| Formula | Space group | Case | Functional | Remark | Result | measured |
|---|---|---|---|---|---|---|
| CaTe | P63/mmc | at 1.5 GPa, started as wurtzite | r²SCAN | - | density 3.653 g/cm³; mean distance to the nearest neighbour 3.065 Å; shortest distance from Ca to another atom 3.065 Å | CaTe (B1, Fm-3m) at ambient pressure: density = 4.33 g/cm³ |
| K₂Mg₃GeP₄ | C222 | - | GGA-PBEsol | - | bulk modulus 26 GPa | - |
| Rb₃BAs₂ | C2/c | at 4.5 GPa | r²SCAN | - | lowest optical phonon at the zone centre (negative if imaginary) 44.85 cm⁻¹ | - |
| WRu₂Si | P4/mmm | - | LDA | - | elastic Debye temperature 487.4 K | - |
| Co₄NiPtGa₆ | I4/mmm | - | GGA-PBEsol | - | lowest optical phonon at the zone centre (negative if imaginary) 48.78 cm⁻¹ | - |
| YNbGe | P4/nmm | - | rev-vdW-DF2 | - | energy of formation -0.7 eV per atom | - |
| Li₄IrCu | I422 | - | PET-OMat-S (machine-learned potential) | - | lowest optical phonon at the zone centre (negative if imaginary) 45.97 cm⁻¹ | - |
| B2Al4P5As | P3m1 | +1.5% biaxial strain in the (0001) plane | N12 | without LO-TO splitting | top optical phonon 707 cm⁻¹ | - |